Computed values

K6ZnP5 in Pmmn was studied in hybrid DFT (HSE06), where its theoretical Eg equals 0.0 eV.